Simulation summary

α-quartz SiO2(0001) with 9.7 geminal silanols per nm², reaction O-H* + InMe3 → O-InMe2* + CH4 (first ligand exchange), 1.44 nm² cell
functional: transition-state theory on ωB97M-V//r²SCAN+rVV10
remark: r2SCAN+rVV10 missed its lab check on barriers
log10 r (r in s⁻¹ per free site), from the gas phase at 1 Torr and 100 °C: 1.1
log10 r (r in s⁻¹ per free site), from the gas phase at 1 Torr and 200 °C: 0.9
log10 r (r in s⁻¹ per free site), from the gas phase at 1 Torr and 300 °C: 0.8
log10 r (r in s⁻¹ per free site), from the gas phase at 1 Torr and 400 °C: 0.7
log10 of the rate constant in s⁻¹ from the adsorbed state at 100 °C: 4.2
log10 of the rate constant in s⁻¹ from the adsorbed state at 200 °C: 5.9